According to HSE06 (partly with r²SCAN force constants) + T-matrix and Boltzmann transport, C on Si's site in zinc-blende GeSi in F-43m (ordered model, neutral, 1e20 defects/cm³) (remark: the same calculation in r2SCAN missed its lab check; the real, disordered material conducts heat much less well) has a thermal conductivity (lattice part, 200 K) of 138 W/(m·K), a thermal conductivity (lattice part, 400 K) of 71.5 W/(m·K) and a thermal conductivity (lattice part, 600 K) of 49.5 W/(m·K).

At the PBE0-D3(BJ)//ωB97X-D3(BJ) level, dissociative ionization of gaseous GeClBr<sub>3</sub> into GeClBr<sub>2</sub> + Br⁺ + 2 e⁻ by electron impact (remark: not checked against measurements) shows a thermochemical onset at 0 K of 14.81 eV.

At the RPBE on rev-vdW-DF2 geometries level, single Pb atom on free-standing monolayer 1H-TaS<sub>2</sub> with a single Ta vacancy (remark: not checked against measurements) shows a permeation barrier across the sheet, referenced to the landing site of 1.13 eV.

According to r²SCAN ΔSCF on r²SCAN+rVV10 geometries, a surface O atom (bonded to Hf, and to Hf of the adsorbate; 0.1 Å above the adsorbate-free surface's top heavy atom) beside the adsorbed product of the step (O)2HfCl2* + H2O → (O)2HfCl(OH)* + HCl (earlier: HfCl4 binds at O-H and loses Cl as HCl, then the grafted group loses Cl as HCl to another O-H) on hydroxylated (-111) face of monoclinic-phase HfO<sub>2</sub> bearing 2.3 terminal and 2.3 bridging OH groups per square nanometer (coverage 0.76 per nm²) (remark: its lab check passed, but had no case like this; the product may have lower forms) has an E<sub>B</sub>(O 1s) (adsorbate-free surface E<sub>vac</sub> = 0, calibrated to one experimental line) of 535.09 eV, an O 1s binding energy shift relative to the substrate peak of -0.11 eV, an initial-state part of BE(O 1s) − BE(substrate O 1s) of -0.30 eV and a final-state contribution to the O 1s core-level shift relative to the substrate peak of 0.19 eV.